DFT results

r2SCAN gives Al₃InO₄ (Amm2, orthorhombic) (remark: doubtful: the cell and its end members may not have kept one structure) an enthalpy of mixing ΔH_mix from the I4/mmm end members InO and AlO of -20.25 meV/atom.